First-principles data

Ca₂BiCl [R3̄m, No. 166], gap: own, wavelength: 2000, thickness: 500 by r²SCAN+rVV10 with independent particles and r²SCAN+rVV10's gap => electronic contribution to the relative permittivity at the independent-particle level 7.38
Ca₂SbI [R3̄m, No. 166], gap: own, wavelength: 589, thickness: 500 by r²SCAN+rVV10 with independent particles and r²SCAN+rVV10's gap => electronic contribution to the relative permittivity at the independent-particle level 6.71
Ba₂BiCl [R3̄m, No. 166], gap: own, wavelength: 2000, thickness: 500 by r²SCAN+rVV10 with independent particles and r²SCAN+rVV10's gap => electronic contribution to the relative permittivity at the independent-particle level 7.74
LaCuCdP₂ [P3m1, No. 156], gap: HSE06, wavelength: 589, thickness: 500 by r²SCAN with independent particles and HSE06's gap => electronic contribution to the relative permittivity at the independent-particle level 12.59